Cu3Fe2O6 (space group Im-3m, #229); r²SCAN linear response; Curie-Weiss temperature by linear response: -559 K
MgScCl4 (space group P2/m, #10); r²SCAN linear response; Curie-Weiss temperature by linear response: 995 K